At the HSE06 ΔSCF on r2SCAN geometries level, B on Al's site next to Ge on Al's site in wurtzite AlN (P63mc) (charge +1, atom: Ge with 4 N at 1.86 to 1.91 Å, part of the defect) (remark: such values missed their lab check) shows a Ge 2p core-level binding energy shift relative to substitutional Ge on the Al site in charge state +1 of -0.06 eV.

According to PBEsol ΔSCF on r2SCAN geometries, a germanium substitutional on lanthanum neighboring the oxygen self-interstitial in hexagonal La₂O₃ (charge -1, on the O site with 4 La at 2.37 to 2.45 Å, atom: Ge with 4 O at 1.74 to 1.80 Å, part of the defect) (remark: such values missed their lab check) has a Ge 2p core-level binding energy shift relative to substitutional Ge on the La site in charge state +1 of -0.65 eV.